First-principles data

According to r²SCAN+rVV10, BaBe2Sb2 (space group P-3m1) has a crystallographic density Dx of 5.26 g/cm³ and a cohesive energy of 3.52 eV/atom. According to r²SCAN+rVV10, MgSb2Sn (space group I-42d) has a crystallographic density Dx of 4.68 g/cm³, a ΔE vs. competing phases of 22 meV atom⁻¹ and a cohesive energy of 2.91 eV/atom. According to r2SCAN, O6WZn3 (space group Pa-3) has a crystallographic density Dx of 6.55 g/cm³, a ΔE vs. competing phases of 69 meV atom⁻¹ and a cohesive energy of 4.81 eV/atom. According to r2SCAN, O10Ta3Tl3 (space group I4_1/amd) has a crystallographic density Dx of 9.76 g/cm³, a ΔE vs. competing phases of -14 meV atom⁻¹ and a cohesive energy of 6.03 eV/atom. According to r2SCAN, Co3NiSi8 (space group Pm-3m) has a crystallographic density Dx of 5.06 g/cm³, a ΔE vs. competing phases of -10 meV atom⁻¹, a cohesive energy of 5.10 eV/atom and a DOS(EF) of 0.26 per eV per atom. At the r2SCAN level, niobium germanium carbide MAX phase shows a crystallographic density Dx of 7.82 g/cm³, a ΔE vs. competing phases of -5 meV atom⁻¹, a cohesive energy of 6.69 eV/atom and a DOS(EF) of 0.33 per eV per atom. In the lab, it shows a density of 7.7 g/cm³ (theoretical density from lattice parameters). According to r2SCAN, Pt4Ga3Ge5 (space group P-43m) has a crystallographic density Dx of 10.53 g/cm³, a ΔE vs. competing phases of 5 meV atom⁻¹, a cohesive energy of 4.66 eV/atom and a DOS(EF) of 0.27 per eV per atom. According to r²SCAN+rVV10, CdMgO12Pb2Te2 (space group P-3) has a crystallographic density Dx of 7.32 g/cm³, a ΔE vs. competing phases of 41 meV atom⁻¹ and a cohesive energy of 4.04 eV/atom. According to LDA, Zr2Ni2InSb (space group P-4m2) has a crystallographic density Dx of 8.20 g/cm³, a ΔE vs. competing phases of 7 meV atom⁻¹ and a DOS(EF) of 0.02 per eV per atom. At the r2SCAN level, O3PtSr (space group Pnma) shows a crystallographic density Dx of 8.64 g/cm³, a ΔE vs. competing phases of -18 meV atom⁻¹ and a cohesive energy of 4.93 eV/atom. According to r2SCAN, Mg4O7Zn3 (space group P6_3) has a crystallographic density Dx of 4.07 g/cm³, a ΔE vs. competing phases of 61 meV atom⁻¹ and a cohesive energy of 4.56 eV/atom. At the r²SCANh level, Ag15InN32P15Sc (space group I-4) shows a crystallographic density Dx of 6.22 g/cm³ and a ΔE vs. competing phases of 169 meV atom⁻¹.